Simulation summary

- hexagonal NaCs2Sb in #194: HSE06+D3 atomic volume 42 Å³ per atom
- hexagonal WTiC2(10-13) surface in #194: r²SCAN vacuum work function 3.9 eV